Simulation summary

## Pt-Al compound Pt₅Al (space group P4/mmm)
MGGAC results
electronic density of states near the Fermi level (within about 0.2 eV): 0.999 states/eV per atom

## Mg-Mn compound Mg₁₃Mn (space group C2/m), (010)-oriented surface, 8.7 Å thick layer
r²SCAN results
remark: not the ground state
electronic density of states near the Fermi level (within about 0.2 eV): 0.454 states/eV per atom
largest local spin magnetic moment μ_spin: 4.032 μ_B

## Zr-Co-Al compound Zr₂Co₃Al (space group P6₃/mmc), (10-10)-oriented surface, 8.7 Å thick layer
r²SCAN results
electronic density of states near the Fermi level (within about 0.2 eV): 1.008 states/eV per atom

## tantalum tungsten sulfide (TaWS₄) (space group Pmmn), sheet, 2-layer slab
rev-vdW-DF2 results
electronic density of states near the Fermi level (within about 0.2 eV): 0.402 states/eV per atom

## strontium lanthanum iridium germanide (SrLaIr₂Ge₄) (space group Amm2), (010)-oriented surface, 4.4 Å thick layer
GGA-PBEsol results
electronic density of states near the Fermi level (within about 0.2 eV): 0.571 states/eV per atom

## yttrium manganese carbide (YMnC₂) (space group P6₃/mmc)
HSE06 results
electronic density of states near the Fermi level (within about 0.2 eV): 0.259 states/eV per atom
spin polarisation in the vicinity of the Fermi level: -9.37 %
largest local spin magnetic moment μ_spin: 3.228 μ_B

## Au-Ag-In compound AuAgIn (space group I4mm), (110)-oriented surface, 6.7 Å thick layer
GGA-PBEsol results
remark: doubtful
electronic density of states near the Fermi level (within about 0.2 eV): 0.372 states/eV per atom

## Mn-Fe-Ni compound MnFe₂Ni (space group P4mm), (110)-oriented surface, 3.4 Å thick layer
HSE06 results
electronic density of states near the Fermi level (within about 0.2 eV): 0.360 states/eV per atom
spin polarisation in the vicinity of the Fermi level: -23.46 %
largest local spin magnetic moment μ_spin: 4.101 μ_B

## hafnium sulfide (Hf₂S₃) (space group C2/m)
WC results
electronic density of states near the Fermi level (within about 0.2 eV): 0.408 states/eV per atom

## hafnium tantalum germanide (HfTaGe) (space group P4/nmm), (001)-oriented surface, 22.2 Å thick layer
HSE06 results
electronic density of states near the Fermi level (within about 0.2 eV): 0.562 states/eV per atom

## Ca-Pd-Au compound Ca₂Pd₂Au₃ (space group C2/m), (110)-oriented surface, 12.0 Å thick layer
r²SCAN results
electronic density of states near the Fermi level (within about 0.2 eV): 0.308 states/eV per atom

## Cu8Se (space group I4/mmm), (100) surface, 3.9 Å film
r²SCAN results
remark: doubtful
electronic density of states near the Fermi level (within about 0.2 eV): 0.286 states/eV per atom

## Pt2CuZn (space group R-3m)
r2SCAN+SOC results
electronic density of states near the Fermi level (within about 0.2 eV): 0.473 states/eV per atom
average Fermi velocity: 6.785 10⁵ m/s

## (010)-oriented ordered Ta₀.₅Nb₀.₅Mo surface (space group Cmm2), 9.2 Å thick layer
r²SCAN results
electronic density of states near the Fermi level (within about 0.2 eV): 0.827 states/eV per atom

## Ti-Mo-Al compound TiMoAl₂ (space group Imm2)
GGA-PBEsol results
electronic density of states near the Fermi level (within about 0.2 eV): 0.716 states/eV per atom
average Fermi velocity: 2.619 10⁵ m/s

## Mg-Hf-Au compound Mg₅HfAu₆ (space group C2/m), (100)-oriented surface, 7.0 Å thick layer
r²SCAN results
electronic density of states near the Fermi level (within about 0.2 eV): 0.410 states/eV per atom